Calculated properties

compound  case  theory  remark  reactant E$_{ad}$ (negative for exothermic adsorption) [eV]  E$_{rxn}$ (non-interacting reactants to non-interacting products) [eV]  ΔE (separated reactants → adsorbed products, before desorption) [eV]  gaseous product desorption energy [eV]
low-cristobalite SiO$_{2}$(101) carrying 4.9 single (Q³) SiOH groups per 100 Å²  reaction O-AlMe2* + tBuOH → O-AlMe(OtBu)* + CH4 (co-reactant's ligand exchange; following O-H* + AlMe3 → O-AlMe2* + CH4; the grafted Al is bonded to one O and one OH of the surface), 1.63 nm² supercell  HSE06-D3(BJ)//r2SCAN+rVV10 with a CCSD(T) cluster correction  not checked against measurements  -1.10  -1.18  -1.45  0.27